Simulation summary

According to PET-OMAD-S (machine-learned potential), hexagonal scandium indium sulfide ScInS$_{2}$ (space group P6$_{3}$/mmc, #194) has a Debye characteristic temperature from elastic data of 316.5 K.

According to DFT (r2SCAN), trigonal barium calcium selenide Ba$_{2}$CaSe$_{3}$ (space group P$\bar{3}$m1, #164) has a Debye characteristic temperature from elastic data of 240.3 K.

According to hybrid DFT (HSE06), LaYCdZn (space group P4mm) has a Debye characteristic temperature from elastic data of 222.6 K.

According to DFT (PBEsol), TiZrMoIr (space group F-43m) has a Debye characteristic temperature from elastic data of 369.5 K.

At the DFT (PBEsol) level, monoclinic zinc zirconium titanium nitride Zn$_{2}$ZrTiN$_{4}$ (space group P2/m, #10) shows a Debye characteristic temperature from elastic data of 470.1 K.

According to DFT (PBEsol), tetragonal ordered Sc$_{0.5}$In$_{0.5}$N (space group P4/nmm, #129) has a Debye characteristic temperature from elastic data of 624.8 K.

At the MACE-MPA-0 (machine-learned potential) level, orthorhombic Ag-Bi compound Ag$_{3}$Bi (space group Pmmn, #59) shows a Debye characteristic temperature from elastic data of 130.6 K.

According to MACE-MPA-0 (machine-learned potential), tetragonal La$_{2}$Cr$_{4}$Si$_{3}$GeC$_{2}$ (space group I4mm, #107) has a Debye characteristic temperature from elastic data of 501.7 K.